ordered W0.5Mo0.5Te2, two-dimensional (2D) nanosheet, +0.8% equibiaxial in-plane strain
functional: LDA
lowest optical phonon at the zone centre (negative if imaginary): 73.53 cm⁻¹

Ga2AlSb3 in Imm2, pressure: 1.5 GPa
functional: PET-MAD-S 1.6+D3(BJ) (machine-learned potential)
lowest optical phonon at the zone centre (negative if imaginary): 55.46 cm⁻¹

Bi4GaAlSb6 in Pm
functional: PET-OMat-S (machine-learned potential)
lowest optical phonon at the zone centre (negative if imaginary): -29.09 cm⁻¹

ScSbSe2Te, two-dimensional (2D) nanosheet
functional: PBEsol
lowest optical phonon at the zone centre (negative if imaginary): 51.36 cm⁻¹

Ge3Si11 in R3m
functional: SevenNet-l3i5 (machine-learned potential)
lowest optical phonon at the zone centre (negative if imaginary): 49.13 cm⁻¹

TaIrCoNi in Pmmm
functional: SevenNet-l3i5 (machine-learned potential)
lowest optical phonon at the zone centre (negative if imaginary): 84.63 cm⁻¹

LiInO2 in R-3m
functional: MACE-MPA-0 (machine-learned potential)
lowest optical phonon at the zone centre (negative if imaginary): 77.17 cm⁻¹

spinel Y2CdS4 in Fd-3m, under biaxial strain of -0.5% in the (001) plane
functional: PBEsol
lowest optical phonon at the zone centre (negative if imaginary): 51.75 cm⁻¹